crystal  space group  case  method  result
In3PAsSb  Pm  -2.4% uniaxial strain along [100]  B1WC  onset of strong absorption (10 per μm) 1.957 eV; reflectance at 589 nm 36.31 %; refractive index at 589 nm 3.921; refractive index at 193 nm 1.222; extinction coefficient at 193 nm 2.508
Y6As2Sb3Bi  C2/m, No. 12  (001) biaxial strain, ε = -1%  r2SCAN  longest distance from As to its first shell of neighbours 2.979 Å; strain normal to the (001) plane 0.724 %
magnesium metatitanate  Cmcm, No. 63  lattice fixed to that of MgSiO3  EV93  mean electron mass 1.00 m_e
Hf3Ta2NbN6  P3m1  -  HSE06  density of states within about 0.4 eV of the Fermi level 0.217 states/eV per atom
silver tetracyanoborate  P-43m, No. 215  under 3 GPa  PET-OMat-S (machine-learned potential)  volume 18 Å³/atom
Cs2KHS2O8  C2/m  -  HSE06  mean electron mass 0.50 m_e
Zr5PtFe4  P4/mmm, No. 123  spin-unpolarized  r2SCAN  density of states within about 0.4 eV of the Fermi level 0.608 states/eV per atom
TiS5  Cmcm  -  mTASK  reflectance at 589 nm 37.60 %; refractive index at 589 nm 2.873; extinction coefficient at 589 nm 1.849; refractive index at 193 nm 1.466; extinction coefficient at 193 nm 1.699